DFT results

compound; symmetry; theory; number of 4d electrons per niobium atom in filled states; normalized first moment of the occupied Nb 4d projected density of states about E_F [eV]; number of 2p electrons per nitrogen atom in filled states; normalized first moment of the occupied N 2p projected density of states about E_F [eV]
LaHfNbN3; #11; r²SCAN; 3.4; -3.14; 4.0; -4.13